Calculated properties

Within G0W0 from r2SCAN (with r2SCAN's spin-orbit coupling added), SrCaSn (space group Pnma) is found to have a calculated spin-orbit-corrected G0W0 minimum direct gap of 0.81 eV and a calculated minimum direct gap minus fundamental gap from G0W0 with spin-orbit coupling of 0.00 eV. Within G0W0 from r2SCAN (with r2SCAN's spin-orbit coupling added), zinc-blende Ge0.5Si0.5 is found to have a calculated spin-orbit-corrected G0W0 minimum direct gap of 2.52 eV and a calculated minimum direct gap minus fundamental gap from G0W0 with spin-orbit coupling of 1.32 eV. ordered MgTe0.5Se0.5 (space group R3m) was studied in G0W0 from r2SCAN (with r2SCAN's spin-orbit coupling added), where its calculated spin-orbit-corrected G0W0 minimum direct gap equals 3.28 eV and its calculated minimum direct gap minus fundamental gap from G0W0 with spin-orbit coupling equals 0.00 eV. Cd3TeSe2 (space group Cc) was studied in G0W0 from r2SCAN (with r2SCAN's spin-orbit coupling added), where its calculated spin-orbit-corrected G0W0 minimum direct gap equals 1.48 eV and its calculated minimum direct gap minus fundamental gap from G0W0 with spin-orbit coupling equals 0.00 eV.